First-principles data

| compound | system | functional | remark | result |
|---|---|---|---|---|
| amorphous SiO2 film surface with an areal OH density of 4.1/nm² | reaction C4H7O2* + H2 → nPrCOOH + H* at a full inhibitor layer of butanoic acid (bound by nPrCOOH + OH* → C4H7O2* + H2O; 3.4 per nm²), 1.45 nm² cell, gas at 10 Pa | transition-state theory on HSE06-D3(BJ)//r2SCAN+rVV10 | r2SCAN+rVV10 missed its lab check on layers' densities and losses; a lower path may exist; one patch of a glass that a learned potential made; the loss may only thin the layer; the saddle covers only part of the step; the slab has a lower form | log10 of the net rate per site in s⁻¹ at 150 °C, for this reaction in the absence of competing ones -15.5; log10 of the net rate per site in s⁻¹ at 250 °C, for this reaction in the absence of competing ones -12.1; log10 of the net rate per site in s⁻¹ at 350 °C, for this reaction in the absence of competing ones -9.9; log10 of the net rate per site in s⁻¹ at 450 °C, for this reaction in the absence of competing ones -8.2 |
| bare (110) face of tungsten | reaction Mo(NMe2)4 → Mo(NMe2)3* + NMe2* (Mo(NMe2)4 = tetrakis(dimethylamido)molybdenum) at a full inhibitor layer of butanethiol (bound by BuSH → C4H9S* + ½ H2; 6.1 per nm²), less one molecule per cell,, 1.48 nm² cell | optB88-vdW//r2SCAN+rVV10 | not checked against measurements; from a constrained structure, not a true saddle; its electronic state is in doubt; the reference layer relaxed to a lower form | transition-state energy relative to the separated reactants 6.12 eV; ΔE‡ (from the adsorbed state) 6.92 eV; inhibitor-induced shift in transition-state energy (inhibited minus uninhibited surface, each at its best site) 10.29 eV |
| a-HfO2 with 6.7 F/nm² | MoO2Cl2 adsorbed on a full inhibitor layer of (dimethylamino)trimethylsilane (bound by SiMe3(NMe2) + F* → C2H6N* + SiC3H9F; 2.5 per nm²), less one molecule per cell,, 1.19 nm² cell | optB88-vdW//r2SCAN+rVV10 | not checked against measurements; one patch of a glass that a learned potential made; the slab has a lower form | adsorption energy for molecular (undissociated) adsorption, negative if favourable -1.29 eV |
| bare (111) face of copper | TiBr4 adsorbed on a full inhibitor layer of butanethiol (bound by BuSH → C4H9S* + ½ H2; 6.1 per nm²), 1.48 nm² cell, gas at 10 Pa | transition-state theory on rev-vdW-DF2//r2SCAN+rVV10 | not checked against measurements; with estimated vibrations | log10(equilibrium coverage) of the molecularly adsorbed species at 400 °C, as a fraction of sites and with reactions neglected -10.0 |